DFT results

formula & space group & system & functional & result \\
\hline
Sn$_2$Te$_6$Ti & #12 & - & PBEsol+DMFT & maximum PM-phase persistent d-shell moment 0.153 μB; largest instantaneous d-shell magnetic moment 1.551 μB; quasiparticle mass enhancement 1/Z 1.042 \\
NbNi4Al5 & P4/mmm & - & PBEsol+DMFT & maximum PM-phase persistent d-shell moment 0.072 μB; largest instantaneous d-shell magnetic moment 1.717 μB; quasiparticle mass enhancement 1/Z 1.151 \\
thallium cobalt trichloride & #194 & (10$\bar{1}$0) plane strained biaxially by -1.6% & PBEsol+DMFT & maximum PM-phase persistent d-shell moment 2.833 μB; largest instantaneous d-shell magnetic moment 2.864 μB \\
TaRu2Co & P4/mmm & - & PBEsol+DMFT & maximum PM-phase persistent d-shell moment 0.311 μB; largest instantaneous d-shell magnetic moment 1.525 μB; quasiparticle mass enhancement 1/Z 1.343 \\
Mg3MoP4 & Pmn21 & +0.5% uniaxial strain along [100] & PBEsol+DMFT & maximum PM-phase persistent d-shell moment 0.056 μB; largest instantaneous d-shell magnetic moment 1.746 μB \\
NbIr & P4/mmm & - & PBEsol+DMFT & maximum PM-phase persistent d-shell moment 0.093 μB; largest instantaneous d-shell magnetic moment 1.714 μB; quasiparticle mass enhancement 1/Z 1.074 \\
Fe$_3$Ni$_2$ & #139 & - & PBEsol+DMFT & maximum PM-phase persistent d-shell moment 2.041 μB; largest instantaneous d-shell magnetic moment 2.481 μB \\
TaV & #129 & superlattice period 2 + 2 & PBEsol+DMFT & maximum PM-phase persistent d-shell moment 0.409 μB; largest instantaneous d-shell magnetic moment 1.914 μB; quasiparticle mass enhancement 1/Z 1.260 \\